Calculated properties

r2SCAN meta-GGA gives Ca4RhCu3 in No. 25 a plasma frequency of 3.67 eV, a rms Fermi velocity of 4.87 ×10⁵ m/s, a resistivity times mean free path of 19.3 ×10⁻¹⁶ Ω m², a lowest plasma frequency of 2.63 eV, a highest plasma frequency of 4.73 eV and a resistivity times mean free path along best axis of 12.4 ×10⁻¹⁶ Ω m².
r2SCAN meta-GGA predicts that SrCu2Zn4 in No. 139 has a colour CIELAB (L*) of 78, a colour CIELAB (a*) of 2, a colour CIELAB (b*) of 1 and a colour CIELAB (C*) of 2.
r2SCAN meta-GGA predicts that Ni4Ir3 in No. 139 has a mean Bader charge (Ni) of 0.15 e and a mean Bader charge (Ir) of -0.20 e.
r2SCAN meta-GGA gives MgTi5Co4 in P4/mmm a field gradient Vzz (Mg) of -0.28 ×10²¹ V/m², a field gradient's asymmetry (Mg) of 0.00, a quadrupole coupling size (Mg) of 1.35 MHz and a highest NQR line (Mg) of 0.405 MHz.
r2SCAN meta-GGA gives LaZn2 in No. 74 an absorption of a small sphere in water (400 to 700 nm) of 18 μm²/μm³ and an absorption of a small sphere in water (700 to 1350 nm) of 5.0 μm²/μm³.
r2SCAN meta-GGA gives Ba3MgPtO6 in No. 167 a volume of 15 Å³ per atom.
r2SCAN meta-GGA predicts that Ca2Ga3Al in Fmmm has a unscreened plasma energy of free electrons of 4.30 eV, a least unscreened plasma energy over polarisations of 4.01 eV, a lowest plasmon of 1.26 eV, a width of clear window above plasmon of 0.00 eV, a sunlight absorbed by an opaque piece of 49 % and a daylight through a 10 nm film of 31 %.
r2SCAN+rVV10 gives GdHoH2I4 in P-6m2 (remark: 4f levels left out) an energy above hull of 1 meV/atom, a density of 6.51 g/cm³ and a net moment without the 4f moments of Ho of 0.00 μB per formula unit.
r2SCAN meta-GGA gives UPS in No. 129 a states at the Fermi level per eV per atom of its element (U 6d) of 0.11, a states at the Fermi level per eV per atom of its element (U 5f) of 1.03, a states at the Fermi level per eV per atom of its element (P 3p) of 0.14 and a states at the Fermi level per eV per atom of its element (S 3p) of 0.049.
r2SCAN meta-GGA gives YRhIrB2 in No. 119 an interband ε2 (3 eV) of 12 and an interband ε2 (5 eV) of 7.5.
r2SCAN+rVV10 gives ammonium tetrafluorogallate in No. 140 a mean Bader basin volume (N) of 13.9 Å³, a mean Bader basin volume (H) of 2.6 Å³, a mean Bader basin volume (Ga) of 6.4 Å³ and a mean Bader basin volume (F) of 13.8 Å³.
r2SCAN+U gives K2UI2Cl4 in C2/m a field gradient Vzz (K) of 0.54 ×10²¹ V/m², a field gradient's asymmetry (K) of 0.18, a quadrupole coupling size (K) of 0.793 MHz, a highest NQR line (K) of 0.399 MHz, a field gradient Vzz (I) of 13.0 ×10²¹ V/m² and a field gradient's asymmetry (I) of 0.17.
GW (G0W0 from r2SCAN) predicts that MgZnSe2 in No. 26 has a calculated least direct gap of 3.60 eV, a quasiparticle weight at valence top of 0.79, a quasiparticle weight at conduction bottom of 0.82, a calculated band gap with spin-orbit coupling of 3.48 eV and a calculated least direct gap with spin-orbit coupling of 3.48 eV.
r2SCAN meta-GGA gives Sc4AsS3 in Cmmm a wavelength (dip in reflectance) of 540 nm and a reflectance (dip in reflectance) of 15 %.
r2SCAN meta-GGA predicts that LaYGa4 in I-4m2 has a nearest neighbours (Ga–Ga) of 2.41 Å, a nearest neighbours (Y–Ga) of 3.24 Å and a nearest neighbours (La–Ga) of 3.26 Å.
HSE06 hybrid DFT gives Sr4SeS3 in P4/mmm a calculated band gap of 3.3 eV.
r2SCAN meta-GGA predicts that Gd2MoO3(SeO3)3 in No. 2 has a largest spin moment within a sphere of 6.88 μB.
r2SCAN meta-GGA predicts that Sr4PdIn3 in No. 25 has a bulk modulus of 30 GPa.
r2SCAN+rVV10 gives Sr9Bi3N2 in No. 164 an interband ε2 (0.5 eV) of 15, an interband ε2 (0.75 eV) of 6.9, an interband ε2 (1 eV) of 7.0, an interband ε2 (1.25 eV) of 6.9, an interband ε2 (1.5 eV) of 8.3 and an interband ε2 (2 eV) of 1.5.
HSE06 hybrid DFT predicts that NaCuAlF6 in No. 163 has a sizes of the largest moments within atomic spheres (Cu) of 0.83 μB.
r2SCAN+rVV10 gives Cs3KTl2H6 in No. 164 a mean Bader charge (Cs) of 0.77 e, a mean Bader charge (K) of 0.77 e, a mean Bader charge (Tl) of 0.10 e and a mean Bader charge (H) of -0.54 e.
r2SCAN meta-GGA gives K2Sb2(SO4)F6 in No. 14 an electrons per atom (filled shells, K 3p) of 6.0, a band centre from the valence band top (filled shells, K 3p) of -11.07 eV, an electrons per atom (filled shells, Sb 5s) of 1.6, a band centre from the valence band top (filled shells, Sb 5s) of -5.37 eV, an electrons per atom (filled shells, Sb 5p) of 1.2 and a band centre from the valence band top (filled shells, Sb 5p) of -3.93 eV.
r2SCAN+U shifted to the HSE06 gap predicts that Mg(VO)2(PO4)2 in No. 12 has a refractive index at long wavelengths of 1.78, an electronic permittivity of 3.18, a refractive index at 589 nm of 1.81, a birefringence at long wavelengths of 0.196, a birefringence at 589 nm of 0.209 and a Abbe number of 38.
r2SCAN meta-GGA predicts that Sc2Fe3Ru in No. 166 has a bulk modulus of 134 GPa.
r2SCAN meta-GGA predicts that Zr4MnZn3 in No. 123 has a net moment of 0.2 μB per atom.
r2SCAN meta-GGA gives MgCoSi2 in No. 63 a mean Bader basin volume (Mg) of 5.5 Å³, a mean Bader basin volume (Co) of 15.6 Å³ and a mean Bader basin volume (Si) of 16.6 Å³.
r2SCAN meta-GGA predicts that Sc5Ti3N8 in No. 166 has a field gradient Vzz (Ti) of 0.49 ×10²¹ V/m², a field gradient's asymmetry (Ti) of 0.44, a quadrupole coupling size (Ti) of 2.91 MHz and a highest NQR line (Ti) of 0.611 MHz.
r2SCAN+U predicts that Ba2CuMgCr2F14 in No. 15 has an energy of formation of -3.4 eV per atom.
r2SCAN meta-GGA predicts that K3Ag2PbF9 in P-3m1 has an energy of formation of -2.2 eV per atom.
r2SCAN meta-GGA predicts that TaFeCoNi in Pmmm has a quadrupole coupling size (Ni) of 5.61 MHz and a highest NQR line (Ni) of 3.06 MHz.
r2SCAN+SOC predicts that VCr3Ga2C2 in No. 156 has a magnetic anisotropy constant of 0.22 MJ/m³ and a magnetic anisotropy energy of 0.042 meV per magnetic atom.
r2SCAN meta-GGA predicts that La10Ge3Sb3 in No. 189 has a magnetisation of 0.15 T and a spin polarisation at Fermi level of -24 %.